crystal, case, functional, remark, "bulk energy difference ΔE, parent phase minus monoclinic (P21/c) phase [meV per cation]"
a free-standing (101) film of 5 cation layers cut from tetragonal (P42/nmc) ZrO2, "indexed on a 3.6 × 3.6 × 5.2 Å cell, with 1 × (3 O replaced by 2 N) on each face per 45 Å² cell", r2SCAN+rVV10, not checked against measurements, 60.9
freestanding (011)-oriented nonpolar Pbcn Hf₀.₅Zr₀.₅O₂ thin film with a thickness of 5 cation layers, "indices based on a 4.9 × 5.7 × 5.2 Å unit cell, layered Hf/Zr ordering, bare surfaces", r2SCAN+rVV10, not checked against measurements, 131.9